Simulation summary

compound & space group & functional & remark & energy of mixing from KAgC2 and RbAgC2 in the P4/mmm structure [meV/atom] \\
\hline
Rb$_2$KAg$_3$C$_6$ & C2/m & HSE06 & doubtful: it includes the strain energy of another functional's geometry & 2.374 \\